Computed values

Calculations on tetragonal Bi1 Ir1 O6 Rh1 (space group P42nm) with DFT (r2SCAN) yield a worst-axis ρ0λ of 86.2 ×10⁻¹⁶ Ω m².